First-principles data

an O vacancy near the interface of SiO2 on Si0.75Ge0.25(001) strained to Si (0.1 Å into the amorphous SiO2 from interface 1, total charge 0, reaction: Si-Si + H2 → Si-H + H-Si) was studied in HSE06 + transition-state theory with a kT/h prefactor (remark: one path at one site in one model; not checked against measurements), where its log10 k_f (k_f in s⁻¹, ZPE-corrected) at 125 °C equals -14.0, its log10 k_f (k_f in s⁻¹, ZPE-corrected) at 400 °C equals -2.7, its zero-point-corrected log10 of the reverse reaction rate in s⁻¹ at 125 °C equals -20.9 and its zero-point-corrected log10 of the reverse reaction rate in s⁻¹ at 400 °C equals -6.9.
Within RPBE + defect scattering theory, O substituting for Mo in an off-center position in AlMo3 (Pm-3n) (remark: not checked against measurements; another form has nearly the same energy) is found to have a residual resistivity increase per at.% of defects, dilute limit of 47.7 μΩ cm per at.%.